- FeTi6TaO16 (space group C2/m): r2SCAN+U, with PBEsol+U's ε∞ highest Γ-point phonon frequency including LO–TO splitting 845 cm^-1, zero-frequency birefringence 5.69